We ran DFT (LDA) on rock-salt TiN in Fm-3m and found that its elastic constant C44 is 175.4 GPa, its Poisson's ratio (Hill average) is 0.231, its longitudinal speed of sound in a polycrystal is 10.32 km/s, its transverse speed of sound in a polycrystal is 6.102 km/s and its elastic Debye temperature is 964.2 K. In the lab, it shows a C44 of 163 GPa (cubic), a Poisson's ratio of 0.25, a longitudinal speed of sound of 9.4 km/s (Brillouin scattering), a transverse speed of sound of 5.72 km/s (Brillouin scattering) and a Debye temperature of 636 K (B1, calorimetric, computed per mole of metal atoms, not per mole of all atoms, low-temperature specific heat).
When PdNi₂Ge₄ in R3̄m, #166 is calculated with MACE-MPA-0 (machine-learned potential), the elastic constant C44 is 53.38 GPa, the Poisson's ratio (Hill average) is 0.345, the longitudinal speed of sound in a polycrystal is 4.659 km/s, the transverse speed of sound in a polycrystal is 2.267 km/s and the elastic Debye temperature is 302.9 K.
When Cr₇Al₂ in P3̄m1, #164 is calculated with PET-OMat-S (machine-learned potential), the elastic constant C44 is 77.07 GPa, the Poisson's ratio (Hill average) is 0.175, the longitudinal speed of sound in a polycrystal is 5.853 km/s, the transverse speed of sound in a polycrystal is 3.673 km/s and the elastic Debye temperature is 519.4 K.
We ran MACE-MPA-0+D3(BJ) (machine-learned potential) on ordered In₀.₇₅Ga₀.₂₅Te in R3m, #160 and found that its elastic constant C44 is 9.47 GPa and its Poisson's ratio (Hill average) is 0.235.